Q: What does MS1 give for Sc2Te2Se (Cc) (strained +3% in shear between [010] and [001])?
A: The total energy per atom referenced to zero strain is 2.681 meV atom⁻¹ and the shear stress σs is 1.031 GPa.

Task: estimate the r2SCAN result for YSeO3F (P2_1/m) (under uniaxial strain of +1.5% in the [100] direction, other dimensions fixed).
Answer: average nearest-neighbor distance 1.869 Å, minimum first-shell distance around Y 2.217 Å and longest Y bond length in the first coordination shell 2.401 Å